SCAN predicts that CdAgLaP2 in P3m1 has a formation energy from the elements of -0.82 eV per atom.
r2SCAN+SOC predicts that TiPtS2Se2 in P-3m1 (remark: doubtful: it includes the strain energy of another functional's geometry) has a formation energy from the elements of -0.95 eV per atom.
DFT-PBEsol gives Lu2PtO2 in I4/mmm a formation energy from the elements of -2.55 eV per atom.
TM predicts that ZnPtZr4 in Cmmm (remark: doubtful: it includes the strain energy of another functional's geometry) has a formation energy from the elements of -0.42 eV per atom.
DFT-r2SCAN predicts that ZnAl2Se4 in P-42m has a formation energy from the elements of -0.98 eV per atom.
PET-OMat-S (machine-learned potential) gives Al2TaHf in P4/mmm a formation energy from the elements of -0.27 eV per atom.
DFT-r2SCAN predicts that PbGeSi in C2/m has a formation energy from the elements of 0.22 eV per atom.
RPA@PBEsol predicts that Au2Hf in I4/mmm (remark: doubtful: it includes the strain energy of another functional's geometry) has a formation energy from the elements of -0.56 eV per atom.
DFT-r2SCAN predicts that Ga2B4As3Bi3 in P3m1 has a formation energy from the elements of 0.29 eV per atom.
DFT (LDA) gives Hf3ZrCN3 in Amm2 (remark: doubtful: it includes the strain energy of another functional's geometry) a formation energy from the elements of -1.93 eV per atom.
DFT-HSE06 gives GaSc3N in Pm-3m (remark: doubtful: it includes the strain energy of another functional's geometry) a formation energy from the elements of -1.26 eV per atom.
DFT-PBEsol predicts that ZnAgTi4 in P4/mmm has a formation energy from the elements of -0.13 eV per atom.
SevenNet-l3i5 (machine-learned potential) gives NbV2 in Fd-3m a formation energy from the elements of -0.04 eV per atom.
DFT-HSE06 gives Ti4RhAg in P4/mmm (remark: doubtful: it includes the strain energy of another functional's geometry) a formation energy from the elements of -0.40 eV per atom.
DFT (LDA) predicts that PtRuTi in P63/mmc has a formation energy from the elements of -0.63 eV per atom.
r2SCAN+rVV10 gives PbC2N2S2 in P-1 a formation energy from the elements of 0.01 eV per atom. As measured, PbC2N2S2 (C2/c) has a formation enthalpy of 27.5 kcal/mol (298 K).